Computed values

At the r2SCAN meta-GGA level, a thin (0001)-oriented layer of Ca₄Pt₂Pd (thickness ≈ 8 Å, indices referred to the ordered cell) shows a density of states within about 0.2 eV of the Fermi level of 0.336 states/eV per atom.

At the HSE06 hybrid DFT level, the (101̄0) face of Mg₃Rh₂NiIn₃ (space group P6̄2m, #189) (t_film = 13.1 Å) (remark: doubtful) shows a density of states within about 0.2 eV of the Fermi level of 0.367 states/eV per atom.

At the vdW-DF-C09 level, the (101) surface of Ta5Rh4Pd (space group P4/mmm) (8.4 Å film) shows a density of states within about 0.2 eV of the Fermi level of 0.851 states/eV per atom.

According to HSE06 hybrid DFT, the (10-10) surface of MgHf2Pt4Zn (space group R-3m) (3.9 Å film) has a density of states within about 0.2 eV of the Fermi level of 0.349 states/eV per atom.

According to r2SCAN+D3(BJ)+SOC, the (001) face of VPd (space group P4/nmm, #129) (t_film = 11.9 Å) (remark: doubtful) has a density of states within about 0.2 eV of the Fermi level of 1.203 states/eV per atom.

According to DFT (PBEsol), the (100) face of Mo₃CrC₄ (space group Imm2, #44) (t_film = 5.7 Å) has a density of states within about 0.2 eV of the Fermi level of 0.602 states/eV per atom.

According to optB86b-vdW, the (112̄0) face of BaLaTe₂ (space group R3̄m, #166) (t_film = 11.6 Å) (remark: doubtful) has a density of states within about 0.2 eV of the Fermi level of 1.516 states/eV per atom.

At the DFT-LDA level, the (001) face of Mg₂Sc₂Zr (space group I4/mmm, #139) (t_film = 11.0 Å) shows a density of states within about 0.2 eV of the Fermi level of 1.181 states/eV per atom.

At the rev-vdW-DF2 level, the (010) surface of Sr5Ca2 (space group C2/m) (8.7 Å film) shows a density of states within about 0.2 eV of the Fermi level of 1.190 states/eV per atom.

At the HSE03 level, the (010) face of Sc₃As₂S (space group Immm, #71) (t_film = 5.3 Å) shows a density of states within about 0.2 eV of the Fermi level of 0.318 states/eV per atom.

At the DFT (PBEsol) level, the (10-11) surface of Pt2CuIn4 (space group R-3m) (3.7 Å film) shows a density of states within about 0.2 eV of the Fermi level of 0.528 states/eV per atom.

At the DFT (PBEsol) level, a thin (100)-oriented layer of ZrAgAl (t ≈ 11 Å, outermost Ag atoms replaced with Cu) shows a density of states within about 0.2 eV of the Fermi level of 0.759 states/eV per atom.

At the MGGAC level, the (100) surface of LaZr2Ga2 (space group I4/mmm) (8.5 Å film) shows a density of states within about 0.2 eV of the Fermi level of 1.311 states/eV per atom.

According to DFT (PBEsol), La5PAs4 (space group Immm) has a density of states within about 0.2 eV of the Fermi level of 0.118 states/eV per atom.

According to DFT (PBEsol), the (100) face of TaMo₂B₂ (space group P4/mbm, #127) (t_film = 9.1 Å) has a density of states within about 0.2 eV of the Fermi level of 0.568 states/eV per atom.

At the r2SCAN meta-GGA level, the (100) face of TiAg₄ (space group I4/m, #87) (t_film = 9.6 Å) shows a density of states within about 0.2 eV of the Fermi level of 0.705 states/eV per atom.

According to r2SCAN meta-GGA, a thin (110)-oriented layer of Ti₂TaBi (t ≈ 12 Å, outermost Bi atoms replaced with P) has a density of states within about 0.2 eV of the Fermi level of 0.811 states/eV per atom.

At the DFT (PBEsol) level, Ru₄Ir₄Co (space group I4/mmm, #139) shows a density of states within about 0.2 eV of the Fermi level of 0.913 states/eV per atom, a shear modulus (Hill average) of 229.8 GPa, a Young's modulus (Hill average) of 567.3 GPa, an elastic constant C11 of 695.3 GPa, an elastic constant C12 of 145.7 GPa and an elastic constant C13 of 235.1 GPa.

According to DFT-LDA, TaSiTe (space group P4/nmm, #129) has a density of states within about 0.2 eV of the Fermi level of 0.444 states/eV per atom.

At the SOGGA level, the (100) face of MnGaAl₂ (space group I4/mmm, #139) (t_film = 3.7 Å) shows a density of states within about 0.2 eV of the Fermi level of 0.787 states/eV per atom, a spin polarisation near the Fermi level of -70.23 % and a largest spin moment on one atom of 1.406 μB.

According to SG4, a free-standing 2D crystal of TaSn₂S₂Se₄ (space group C2/m, #12) (number of layers: 2) has a density of states within about 0.2 eV of the Fermi level of 0.194 states/eV per atom.

At the DFT (PBEsol) level, the (010) surface of VWAsP (space group Pmn21) (17.1 Å film) shows a density of states within about 0.2 eV of the Fermi level of 0.588 states/eV per atom.

According to DFT (PBEsol), the (10-10) surface of ScMoO2 (space group R-3m) (4.4 Å film) (remark: doubtful) has a density of states within about 0.2 eV of the Fermi level of 0.292 states/eV per atom.

According to DFT-LDA, the (110) face of Y₃Rh₂In (space group P4/mmm, #123) (t_film = 7.2 Å) (remark: doubtful) has a density of states within about 0.2 eV of the Fermi level of 0.843 states/eV per atom.

At the DFT-LDA level, PdCu₂Sn₄ (space group R3̄m, #166) shows a density of states within about 0.2 eV of the Fermi level of 0.359 states/eV per atom.

At the HSE06 hybrid DFT level, TaMoO₄ (space group Cmmm, #65) shows a density of states within about 0.2 eV of the Fermi level of 0.434 states/eV per atom.

At the HSE06 hybrid DFT level, the (110) face of Sc₆As₂S (space group C2/m, #12) (t_film = 3.5 Å) shows a density of states within about 0.2 eV of the Fermi level of 0.794 states/eV per atom.

At the DFT-LDA level, a thin (001)-oriented layer of VP₄ (t ≈ 8 Å, outermost P atoms replaced with Sb) shows a density of states within about 0.2 eV of the Fermi level of 0.440 states/eV per atom.

At the DFT-LDA level, the (100) surface of LaNiAgSi2 (space group P4/nmm) (8.3 Å film) shows a density of states within about 0.2 eV of the Fermi level of 0.654 states/eV per atom.

At the DFT-LDA level, Y2Hf2N3 (space group C2/m) shows a density of states within about 0.2 eV of the Fermi level of 0.331 states/eV per atom.

At the r2SCAN meta-GGA level, RhZn2Ga (space group P63/mmc) shows a density of states within about 0.2 eV of the Fermi level of 0.436 states/eV per atom.

According to HSE06 hybrid DFT, the (112̄0) face of Y₃PdAg₂ (space group P3̄m1, #164) (t_film = 7.5 Å) has a density of states within about 0.2 eV of the Fermi level of 0.723 states/eV per atom.